Computed values

rev-vdW-DF2 predicts that the reaction MoCp2* + O* → Mo(cyclo[CCHCHCHCH])(Cp)* + OH* on Mo(111) (remark: this method puts whole depositions too far uphill; an adsorbate's ring lies on the surface, and has nearly left its metal) has a reaction energy at infinite separation of the adsorbed species of 0.28 eV. rev-vdW-DF2 gives the elementary step Si₃H₈* → SiH₃SiHSiH₃* + H* on the Si termination of Mo₃Si(110) at 5.9 nm⁻² I precoverage (A = 1.35 nm²) (remark: not checked against measurements; it may split as it lands; an adsorbate has partly split) a reaction energy at infinite separation of the adsorbed species of 0.64 eV. r2SCAN+rVV10//rev-vdW-DF2 gives the reaction Al(C2H5)(Cp)* → Al(C2H5)* + (Cp)* on Al-terminated Ni2Al3(10-11) (remark: this method puts whole depositions too far uphill; an adsorbate's ring lies on the surface, and has nearly left its metal) a reaction energy at infinite separation of the adsorbed species of -0.59 eV. r2SCAN+rVV10//rev-vdW-DF2 gives ZnF* + H* → Zn* + HF* on the Pt(111) surface (remark: this method puts whole depositions too far uphill) a reaction energy at infinite separation of the adsorbed species of 0.90 eV. RPBE//rev-vdW-DF2 predicts that the reaction Al(acac)I* → AlI* + acac* on Al-terminated NiAl(100) (acac: acetylacetonate) (remark: this method puts whole depositions too far uphill) has a reaction energy at infinite separation of the adsorbed species of -0.28 eV. rev-vdW-DF2 gives the reaction AlH3* → AlH2* + H* on Al-terminated D023-ZrAl3(110) (remark: this method puts whole depositions too far uphill) a reaction energy at infinite separation of the adsorbed species of 0.17 eV. rev-vdW-DF2 gives Ta(CH₃)₂(NH₂)Cl₂* + H* → Ta(CH₃)(NH₂)Cl₂* + CH₄* on the N-terminated ε-TaN(101̄1) surface (remark: this method puts whole depositions too far uphill; a bond is so stretched that an adsorbate may be little more than its pieces) a reaction energy at infinite separation of the adsorbed species of 0.04 eV. r2SCAN+rVV10 predicts that the etch step (*Si)2(*SiF)SiF → the surface without it + SiF2(g) (SiF2 leaving, with its neighbour's F; doped with P; P in place of a subsurface Si, two bonds from the site) on dimerized Si(100)-(2×1) with one terminal Si-F bond per dimer atom (in-plane cell area of 1.18 nm²) (remark: not checked against measurements; a state is metallic, and so sensitive to the k-mesh) has a reaction energy (to the separated products, at the best site found) of 4.27 eV. rev-vdW-DF2 gives the elementary step SiHCl₃* → SiHCl₂* + Cl* on the Si termination of TaSi₂(101̄2) at 7.9 nm⁻² Br precoverage (A = 1.53 nm²) (remark: not checked against measurements; the surface itself rearranges; the layer rearranges into a lower form than its reference; the layer rearranges into a higher form than its reference, and a lower one may exist; the layer has a lower arrangement that the search missed; may include a further rebuilding of the surface) a reaction energy at infinite separation of the adsorbed species of 1.16 eV. RPBE//rev-vdW-DF2 predicts that the surface reaction CH₃OH* → CH₃* + OH* on Ru(0001) precovered with 1.3 (Cp)/nm² (A = 1.59 nm²) (remark: not checked against measurements) has a reaction energy at infinite separation of the adsorbed species of -0.61 eV. r2SCAN+rVV10//rev-vdW-DF2 gives SiH₃CH₃(ads) → CH₃(ads) + SiH₃(ads) on the Si-terminated (111) surface of CoSi₂ at a PF₃ precoverage of 1.8 nm⁻² (A = 1.12 nm²) (remark: not checked against measurements) a reaction energy at infinite separation of the adsorbed species of -0.84 eV. HSE06-D3(BJ)//r2SCAN+rVV10 gives the etch step (*O)2Si(OH)2 + HF(g) + NH3(g) → (*O)SiF(OH)2 + *OH + NH3(g) (HF breaking the Si-O back bond, with NH3 as the proton's relay) on amorphous SiO₂ surface with an OH density of 4.1 nm⁻² (starting geometry around one Si atom: Si-O bonds of 1.60, 1.63, 1.64 and 1.64 Å, in a cell of 1.45 nm²) (remark: not checked against measurements; one patch of a glass that a learned potential made; one site of one small amorphous model; the surface is metastable, as it has a lower form) an energy of reaction between the separated reactants and the separated products of -0.46 eV, a reaction energy ΔE = E(separated products) − E(separated reactants), best site found of -0.73 eV and a reaction energy from the separated reactants to the adsorbed products, before desorption of -1.17 eV.